Computed values

Within HSE06, zinc-blende aluminium antimonide is found to have a distance from Sb to Al (the 4 nearest Al) of 2.66 Å and a stretching force constant between Sb and Al (the 4 nearest Al) of 5.2 eV/Å².